| Compound | Space group | Case | Functional | Remark | Result |
|---|---|---|---|---|---|
| Ti$_4$FeCoRh$_4$Sn$_4$ | No. 111 | double counting: fixed, bands: r2scan, kelvin: 600 | r²SCAN+DMFT at 600 K with a fixed double counting, paramagnetic | - | paramagnet's gap by DMFT 0.0 eV; paramagnet's largest lasting local moment along one axis by DMFT 0.92 μB; largest instantaneous local moment along one axis by DMFT 1.80 μB |
| Zr3TiMnRuO | F-43m | double counting: fixed, bands: pbesol, kelvin: 600 | PBEsol+DMFT at 600 K with a fixed double counting, paramagnetic | - | paramagnet's gap by DMFT 0.0 eV; mass enhancement by DMFT 1.50; electronic heat capacity coefficient γ by DMFT, per formula unit 24.3 mJ/(mol K²); lasting local moment by DMFT 1.20 μB; instantaneous local moment by DMFT 2.48 μB |
| ZrMnFe | No. 63 | double counting: fixed, kelvin: 600 | PBEsol+DMFT at 600 K with a fixed double counting, paramagnetic | - | paramagnet's gap by DMFT 0.0 eV; mass enhancement by DMFT 2.50; electronic heat capacity coefficient γ by DMFT, per formula unit 37.4 mJ/(mol K²); lasting local moment by DMFT 1.60 μB; instantaneous local moment by DMFT 2.57 μB |
| Fe$_4$GeP$_3$ | No. 6 | double counting: fixed, bands: pbesol, kelvin: 600 | PBEsol+DMFT at 600 K with a fixed double counting, paramagnetic | - | paramagnet's gap by DMFT 0.0 eV; mass enhancement by DMFT 1.95; electronic heat capacity coefficient γ by DMFT, per formula unit 67.4 mJ/(mol K²); paramagnet's largest lasting local moment along one axis by DMFT 0.60 μB; largest instantaneous local moment along one axis by DMFT 1.75 μB |
| ScTaCo$_4$Al$_2$ | No. 123 | double counting: fixed, bands: r2scan, kelvin: 600 | r²SCAN+DMFT at 600 K with a fixed double counting, paramagnetic | - | paramagnet's gap by DMFT 0.0 eV; paramagnet's largest lasting local moment along one axis by DMFT 0.35 μB; largest instantaneous local moment along one axis by DMFT 1.39 μB |
| Hf2Ni9Ge | R3m | - | PBEsol+DMFT at 600 K with a fixed double counting, paramagnetic | - | paramagnet's gap by DMFT 0.0 eV; mass enhancement by DMFT 1.37; electronic heat capacity coefficient γ by DMFT, per formula unit 19.2 mJ/(mol K²); largest instantaneous local moment along one axis by DMFT 1.03 μB; paramagnet's largest lasting local moment along one axis by DMFT 0.16 μB |
| Co$_3$Ni$_4$Pt | No. 123 | double counting: fixed, bands: r2scan, kelvin: 600 | r²SCAN+DMFT at 600 K with a fixed double counting, paramagnetic | - | paramagnet's gap by DMFT 0.0 eV; paramagnet's largest lasting local moment along one axis by DMFT 0.77 μB; largest instantaneous local moment along one axis by DMFT 1.58 μB |
| La$_4$NiAu$_3$ | No. 25 | - | PBEsol+DMFT at 600 K with a fixed double counting, paramagnetic | - | paramagnet's gap by DMFT 0.0 eV; mass enhancement by DMFT 1.03; electronic heat capacity coefficient γ by DMFT, per formula unit 15.1 mJ/(mol K²); largest instantaneous local moment along one axis by DMFT 1.00 μB; paramagnet's largest lasting local moment along one axis by DMFT 0.05 μB |
| HfTi$_7$MnB$_{18}$ | No. 5 | - | r²SCAN+DMFT at 600 K with a fixed double counting, paramagnetic | - | paramagnet's gap by DMFT 0.0 eV; instantaneous local moment by DMFT 2.57 μB; lasting local moment by DMFT 1.81 μB |
| MgV$_2$S$_3$ | No. 167 | double counting: following, bands: pbesol, kelvin: 600 | PBEsol+DMFT at 600 K, paramagnetic | - | paramagnet's gap by DMFT 1.2 eV; paramagnet's largest lasting local moment along one axis by DMFT 2.82 μB; largest instantaneous local moment along one axis by DMFT 2.99 μB |
| HfVPd6 | Fm-3m | double counting: fixed, bands: r2scan, kelvin: 600 | r²SCAN+DMFT at 600 K with a fixed double counting, paramagnetic | - | paramagnet's gap by DMFT 0.0 eV; paramagnet's largest lasting local moment along one axis by DMFT 1.94 μB; largest instantaneous local moment along one axis by DMFT 2.51 μB |
| Tb$_2$FeNiSi$_2$ | No. 31 | double counting: fixed, kelvin: 600 | PBEsol+DMFT at 600 K with a fixed double counting, paramagnetic | 4f levels left out; 4f moments left out | paramagnet's gap by DMFT 0.0 eV; mass enhancement by DMFT 1.70; electronic heat capacity coefficient γ by DMFT, per formula unit 20.8 mJ/(mol K²); paramagnet's largest lasting local moment along one axis by DMFT 1.14 μB; largest instantaneous local moment along one axis by DMFT 2.08 μB |
| Mo$_2$Fe$_2$SiAs | No. 26 | double counting: fixed, bands: r2scan, kelvin: 600 | r²SCAN+DMFT at 600 K with a fixed double counting, paramagnetic | - | paramagnet's gap by DMFT 0.0 eV; paramagnet's largest lasting local moment along one axis by DMFT 0.80 μB |
| cubic perovskite BaMoO$_3$ | No. 221 | j: 0.1, double counting: following, bands: r2scan, kelvin: 600 | r²SCAN+DMFT at 600 K with J = 0.1 eV, paramagnetic | - | paramagnet's gap by DMFT 0.0 eV; mass enhancement by DMFT 1.33; electronic heat capacity coefficient γ by DMFT, per formula unit 7.0 mJ/(mol K²); paramagnet's largest lasting local moment along one axis by DMFT 0.24 μB; largest instantaneous local moment along one axis by DMFT 1.57 μB |
| tetragonal CoSe | P4/nmm | double counting: fixed, bands: r2scan, kelvin: 600 | r²SCAN+DMFT at 600 K with a fixed double counting, paramagnetic | - | paramagnet's gap by DMFT 0.0 eV; paramagnet's largest lasting local moment along one axis by DMFT 0.44 μB; largest instantaneous local moment along one axis by DMFT 1.57 μB |
| Ti$_2$C | No. 224 | double counting: fixed, bands: pbesol, kelvin: 600 | PBEsol+DMFT at 600 K with a fixed double counting, paramagnetic | - | paramagnet's gap by DMFT 0.0 eV; mass enhancement by DMFT 1.33; electronic heat capacity coefficient γ by DMFT, per formula unit 13.6 mJ/(mol K²); paramagnet's largest lasting local moment along one axis by DMFT 0.25 μB; largest instantaneous local moment along one axis by DMFT 1.55 μB |
| Ni6PdPt | Fm-3m | double counting: fixed, bands: r2scan, kelvin: 600 | r²SCAN+DMFT at 600 K with a fixed double counting, paramagnetic | - | paramagnet's gap by DMFT 0.0 eV; paramagnet's largest lasting local moment along one axis by DMFT 0.31 μB; largest instantaneous local moment along one axis by DMFT 1.03 μB |
| Cr$_2$IrO$_6$ | No. 136 | j: 0.4, double counting: following, bands: pbesol, kelvin: 600 | PBEsol+DMFT at 600 K with J = 0.4 eV, paramagnetic | - | paramagnet's gap by DMFT 0.0 eV; paramagnet's largest lasting local moment along one axis by DMFT 2.05 μB; largest instantaneous local moment along one axis by DMFT 2.47 μB |
| YCo$_4$Al | No. 65 | double counting: fixed, bands: r2scan, kelvin: 600 | r²SCAN+DMFT at 600 K with a fixed double counting, paramagnetic | - | paramagnet's gap by DMFT 0.0 eV; paramagnet's largest lasting local moment along one axis by DMFT 0.54 μB; largest instantaneous local moment along one axis by DMFT 1.49 μB |
| ZrNbFe$_4$ | No. 216 | double counting: fixed, bands: pbesol, kelvin: 600 | PBEsol+DMFT at 600 K with a fixed double counting, paramagnetic | - | paramagnet's gap by DMFT 0.0 eV; mass enhancement by DMFT 2.10; electronic heat capacity coefficient γ by DMFT, per formula unit 59.8 mJ/(mol K²); paramagnet's largest lasting local moment along one axis by DMFT 0.90 μB; largest instantaneous local moment along one axis by DMFT 2.04 μB |
| Ti$_4$Fe$_3$Zn$_5$ | No. 187 | double counting: fixed, bands: r2scan, kelvin: 600 | r²SCAN+DMFT at 600 K with a fixed double counting, paramagnetic | - | paramagnet's gap by DMFT 0.0 eV |
| Co5Ge | Cmmm | - | r²SCAN+DMFT at 600 K with a fixed double counting, paramagnetic | - | paramagnet's gap by DMFT 0.0 eV; largest instantaneous local moment along one axis by DMFT 1.51 μB; paramagnet's largest lasting local moment along one axis by DMFT 0.48 μB |
| Ti$_5$FeSb$_3$ | No. 193 | double counting: fixed, kelvin: 600 | r²SCAN+DMFT at 600 K with a fixed double counting, paramagnetic | - | paramagnet's gap by DMFT 0.0 eV; paramagnet's largest lasting local moment along one axis by DMFT 1.75 μB; largest instantaneous local moment along one axis by DMFT 2.26 μB |
| Cr$_3$GeC | No. 63 | double counting: fixed, bands: pbesol, kelvin: 600 | PBEsol+DMFT at 600 K with a fixed double counting, paramagnetic | - | paramagnet's gap by DMFT 0.0 eV; mass enhancement by DMFT 2.10; electronic heat capacity coefficient γ by DMFT, per formula unit 32.3 mJ/(mol K²); paramagnet's largest lasting local moment along one axis by DMFT 1.20 μB; largest instantaneous local moment along one axis by DMFT 2.31 μB |